Simulation summary

## gaseous WCl4Br⁺, singlet, cation of: bromotetrachlorotungsten
ωB97X-D3(BJ) results
zero-point vibrational energy (ZPVE): 0.189 eV
minimum harmonic frequency ω_min: 41 cm⁻¹
highest harmonic frequency: 467 cm⁻¹

## amorphous InGaZnO4, In atom (neighbours O at 2.08, 2.11, 2.20, 2.24, 2.25 and 2.41 Å; nearest metal Zn at 2.99 Å; 4.59 Å from the defect) at an O vacancy (charge +1; the missing O was bonded to 2 Ga and 1 Zn; nearest metals Ga at 1.7 Å, Zn at 1.9 Å, In at 2.8 Å, Ga at 2.8 Å and In at 3.4 Å)
HSE06 on r2SCAN geometries results
remark: a learned potential made the glass; this form is never the stable one in HSE06
s-projected atomic spin population (PAW sphere): 0.004 electrons
p-projected spin density integrated over the atomic PAW sphere: 0.002 electrons
atomic d spin population ρd within the PAW radius: 0.001 electrons

## Si(100)-(2×1):H with one H on each dimer atom, etch step (*O)2(*SiH)SiF + HF(g) + H2O(g) → (*O)2SiF2 + *SiH2 + H2O(g) (HF breaking the Si-Si dimer bond, with H2O as the proton's relay; O inserted in two of its back bonds), surface unit cell of 1.18 nm²
rev-vdW-DF2//r2SCAN+rVV10 results
remark: not checked against measurements
total binding energy of the two co-adsorbed molecules before reaction (negative if bound): -0.75 eV
ΔEr from isolated reactants to desorbed products: -1.82 eV
energy of the adsorbed products relative to the separated reactants, before desorption: -2.00 eV
energy change on desorption of the gaseous product: 0.18 eV

## freestanding ZrO₂ membrane with (111) faces and 5 cation layers, derived from the monoclinic P21/c polymorph, with 1 adsorbed HF per face in a 49 Å² surface unit cell
PBEsol on r2SCAN+rVV10 geometries results
remark: not checked against measurements; sensitive to the arrangement of H
absolute vacuum-level difference between the two surfaces: 0.00 eV

## gas-phase reaction In(NMe2)2(OH) → In(NMe2)2 + OH
PBE0-D3(BJ) results
remark: not checked against measurements
BDE at 298 K: 337.0 kJ mol⁻¹
ΔS(298 K, 1 bar) for the reaction: 138 J/(mol K)

## BaIr₂B₂ [I4/mmm], r2SCAN lattice parameters and atomic positions
r2SCAN + SOC results
average carrier speed at the Fermi level: 5.73 ×10⁵ m/s

## BN [F-43m], vacancy of B next to interstitial H, in its lowest form at each charge
DD-r2SCAN results
remark: not checked against measurements
lowest principal elastic dipole moment at charge 0 (positive sign: defect expands the lattice): 3.9 eV
P2 (q = 0), elastic dipole tensor eigenvalue with P1 ≤ P2 ≤ P3 (positive for expansion): 3.9 eV
maximum eigenvalue of the elastic dipole tensor Pij for q = 0 (positive = expansive): 9.3 eV

## bare W(110), reaction [C5H4N]* + Hf(NEtMe)4 → NEtMe* + [C5H4N]Hf(NEtMe)3* (Hf(NEtMe)4 = tetrakis(ethylmethylamido)hafnium) at a full inhibitor layer of pyridine (bound by pyridine → C5H4N* + ½ H2; 4.7 per nm²), 1.48 nm² cell, gas at 10 Pa
transition-state theory on optB88-vdW//r2SCAN+rVV10 results
remark: not checked against measurements; a structure isn't fully relaxed; from a constrained structure, not a true saddle; the final products' energy is unknown; with estimated vibrations
log10 of net reaction events per site per second at 150 °C, disregarding competing reactions: -76.8
log10 of net reaction events per site per second at 250 °C, disregarding competing reactions: -63.6
log10 of net reaction events per site per second at 350 °C, disregarding competing reactions: -54.5

## gas-phase ZrHCl₂ fragmenting into ZrCl₂ and atomic hydrogen
B2GP-PLYP-D3(BJ)//ωB97X-D3(BJ) results
remark: not checked against measurements
bond dissociation energy at 0 K: 3.02 eV

## Pca2_1 HfO₂ (111) slab in vacuum (5 cation layers), c as the polar axis, uptake of 4 H₂O per surface plus transfer of 1 H⁺ from the positive to the negative surface, cell area 45 Å²
r2SCAN+rVV10 results
remark: not checked against measurements
Δd_1,2/d_bulk (cation layers counted from the positive-polarization face): 0.1 %
Δd_2,3/d_bulk (cation layers counted from the positive-polarization face): 0.0 %
Δd_3,4/d_bulk (cation layers counted from the positive-polarization face): 0.0 %
Δd_4,5/d_bulk (cation layers counted from the positive-polarization face): -0.3 %

## amorphous SiBCN with 8% H (modelled as Si28B24N54C8H10), reaction Si-N + H2O → Si-OH + H-N of one molecule with one Si-N bond, lowest found in a search over such bonds
r2SCAN on r2SCAN+rVV10 geometries results
remark: barely checked against measurements; the glass is a bond-switching model; this glass's gap and easiest reactions may be those of defects; probably about 0.2 eV too low, to judge by coupled cluster on molecules; the molecule may have easier ways to react
transition-state energy relative to the gas-phase molecule and pristine glass: -0.44 eV

## Mn on Hf's site in free-standing monolayer 1T-HfS2
r2SCAN+rVV10 results
remark: a lower bound, as the guest's own compounds aren't counted; not checked against measurements
E_form (neutral, Hf-rich, α-Mn reservoir): 3.45 eV
E_form (neutral, S-rich, α-Mn reservoir): -1.76 eV

## wz-Al₀.₈₃Sc₀.₁₇N with a cation-site In concentration of 16.7%, fully relaxed, one Al₃₂Sc₈In₈N₄₈ SQS, uniform switching through the layered hexagonal (P6_3/mmc) structure
DFT-LDA results
remark: the same calculation in r2SCAN+rVV10 missed its lab check; real films switch at far lower fields
intrinsic coercive field for forward switching, from the steepest slope of the energy path: 22.6 MV/cm
intrinsic Ec from the steepest slope of the path (backward): 22.8 MV/cm

## OsO₂ + F⁻ channel of DEA to gaseous OsO₂F
PBE0-D3(BJ)//ωB97X-D3(BJ) results
remark: not checked against measurements
0 K thermochemical threshold energy: 1.73 eV

## fcc iridium, substitutional vanadium impurity
r2SCAN meta-GGA results
remark: the same calculation in PBEsol missed its lab check
V_rel: -1.4 Å^3
rate of change of formation energy with (111) in-plane biaxial tensile strain: 49 meV/%
∂E_form/∂ε for [100] uniaxial loading with free lateral relaxation, tensile strain positive: 14 meV/%

## copper dialuminide [I4/mcm], Zr_Al center, Δμi ≤ 0 and vacancy E_f ≥ 0 as the only bounds on the rich limits, no limits from other compounds
RPBE on r2SCAN geometries results
remark: not checked against measurements
solution energy of Zr under Cu-rich conditions, relative to bulk Zr: -0.84 eV
solution energy of Zr under Al-rich conditions, relative to bulk Zr: -0.61 eV